Computed values

| Crystal | Space group | System | Functional | Remark | Result |
|---|---|---|---|---|---|
| NaLaCoWO$_{6}$ | No. 4 | - | r2SCAN+U | - | average frequency weighted by the Na partial VDOS 156 1/cm; average frequency weighted by the La partial VDOS 134 1/cm; average frequency weighted by the Co partial VDOS 209 1/cm; average frequency weighted by the W partial VDOS 195 1/cm; average frequency weighted by the O partial VDOS 421 1/cm |
| ordered In$_{0.875}$Al$_{0.125}$Sb | No. 216 | p-type carriers | r2SCAN + SOC | The undoped crystal's own electrons and holes change the coefficient by 10 μV/K or more up to 10¹⁸ per cm³ at 300 K, up to 10¹⁹ at 600 K and up to 10¹⁹ at 900 K, and the second set's often at heavier doping and lower temperature too. Those values, of which some even have their sign reversed, hang on the gap, and on giving electrons and holes the same relaxation time. r2SCAN usually makes a gap too narrow. HSE06 gives these bands a gap of 0.38 eV | largest ratio of power factor to scattering time at 300 K 4.5 ×10¹⁰ W/(m K² s); largest ratio of power factor to scattering time at 600 K 14 ×10¹⁰ W/(m K² s); largest ratio of power factor to scattering time at 900 K 26 ×10¹⁰ W/(m K² s) |
| CuCdAlTe$_{3}$ | No. 8 | p-type carriers | HSE06 + SOC | - | Seebeck coefficient α for a doping density of 1e+18/cm³ at 900 K 604 uV/K; Seebeck coefficient α for a doping density of 1e+19/cm³ at 900 K 408 uV/K; Seebeck coefficient α for a doping density of 1e+20/cm³ at 900 K 226 uV/K; Seebeck coefficient α for a doping density of 1e+21/cm³ at 900 K 83 uV/K |
| α-GeSe | - | p-type carriers | r2SCAN + SOC | The undoped crystal's own electrons and holes change the coefficient by 10 μV/K or more up to 10¹⁸ per cm³ at 900 K, and the second set's often at heavier doping and lower temperature too. Those values hang on the gap, and on giving electrons and holes the same relaxation time. r2SCAN usually makes a gap too narrow. HSE06 gives these bands a gap of 1.34 eV | Seebeck coefficient α for a doping density of 1e+18/cm³ at 900 K 511 uV/K; Seebeck coefficient α for a doping density of 1e+19/cm³ at 900 K 509 uV/K; Seebeck coefficient α for a doping density of 1e+20/cm³ at 900 K 316 uV/K; Seebeck coefficient α for a doping density of 1e+21/cm³ at 900 K 137 uV/K |